Calculated properties

r²SCAN gives Sr2NiH4 (Pnma, #62) a mass per unit volume of 4.23 g/cm^3, an E_compound − E_competing phases of 3 meV atom⁻¹ and an E_coh per atom of 3.08 eV per atom.
DD-r2SCANH gives α-quartz-type BPO4 a computed E_gap of 11.81 eV.
r2SCAN+U predicts that MnSnGeO6 (P42nm) has a MFP above which phonons contribute half of κ_L at 300 K from the Boltzmann transport equation with r²SCAN+U of 89.2 nm and a Γ_4ph/Γ_total of heat-carrying phonons at 300 K (r2SCAN+U, BTE) of 2.6 %.
r2SCAN+rVV10, at 300 K with vibrations predicts that NaC3 (P-3m1, #164) has a vibrationally corrected r²SCAN volume at 300 K of 15.70 Å^3/atom.
r²SCAN gives the Y2Sc2Te3Se2S2 (01-1) surface (P-1, #2) a surface energy per unit area of 0.29 J/m².
r²SCAN predicts that the Nb5Si3 (102) surface (I4/mcm, #140) has a WF of 4.14 eV.
r2SCAN+rVV10 gives the VTcTe (110) surface (F-43m, #216) an E_vac − E_VBM of 4.12 eV.
DD-r2SCANH with spin-orbit coupling predicts that Cd2ZnInGaAs2Se2S (Cm) has a computed E_gap of 1.14 eV.
HSE gives Al3BS2 (P63/mmc, #194) a computed minimum direct band gap of 2.09 eV, a mass per unit volume of 2.20 g/cm^3 and an E_compound − E_competing phases of -7 meV atom⁻¹.
r²SCAN gives CaMg5Ta2O2N6 (Pc) an ε(0) of 27.5.
r²SCAN gives Be3CoSe4 (P-43m, #215) a bulk modulus of 75 GPa.
r²SCAN gives Sn4GeSbI (F222) a formation enthalpy of -0.01 eV per atom.